First-principles data

monoclinic thallium mercury cobalt chloride (TlHgCoCl5) (C2/c, no. 15) by r2SCAN+U+rVV10 → net moment 0.0 μB/atom
tetragonal Mo-Pd-Pt compound MoPd4Pt4 (I4/mmm, no. 139) by r2SCAN → quadrupole coupling size (Pd) 75.2 MHz, highest NQR line (Pd) 22.3 MHz
tetragonal copper gallium aluminum oxide (CuGaAlO4) (P4122, no. 91) by r2SCAN → shear modulus 88.0 GPa, Young's modulus 231 GPa, Poisson ratio 0.31, density 5.45 g/cm³, hydrostatic bulk modulus 204 GPa, universal anisotropy index 0.94
monoclinic TlNb(PO4)2 (C2/m, no. 12) by HSE06 → calculated band gap 3.8 eV